ClF7I3Sb (P1) | PBEsol+D3 (remark: doubtful: it includes the strain energy of another functional's geometry) | mixing energy relative to SbI3Cl8 and SbI3F8 in the P-1 structure: 24.45 meV atom⁻¹